Q: What does PBEsol on rescaled r2SCAN geometries give for (100) cleavage through a layer of substitutional Zr on Ti sites in TiN (titanium(III) nitride) in Fm-3m (areal density of Zr 2.79 per nm² (1 every 4 planar primitive cells), neutral cell, cut across a 2.12 Å interlayer gap, mixed Ti/N termination on each face) (remark: not checked against measurements)?
A: The W_sep(with Zr) − W_sep(pure) per Zr atom for rigid cleavage is -0.49 eV, the peak cohesive stress in unrelaxed cleavage, approximated by the stress at r2SCAN's peak-stress opening is 31.2 GPa and the relative change in maximum cleavage stress with respect to the pristine crystal, estimated at the separation where the r²SCAN traction peaks is -6.8 %.